formula	symmetry	case	functional	remark	result
Ru2B3	P63/mmc	B and Ru on each other's sites, charge: 0	r²SCAN	ends as another defect, in which an exchanged atom lies far from the site that it was given	antisite pair formation energy (nearby sites) 8.64 eV
CuBiO2	P2_1/m	H interstitial defect	DD-RSH-CAM	-	(1-/1+) level relative to the valence band maximum 2.29 eV; (1-/1+) level's depth below the conduction band minimum 0.18 eV
CoTiP	Pnma	-	r²SCAN	-	volume 12.0 Å^3/atom
CdAg2GeTe3Se	Cm	In on the Cd site	DD-RSH-CAM	-	(0/1+) level relative to the valence band maximum 0.77 eV; (0/1+) level's depth below the conduction band minimum 0.01 eV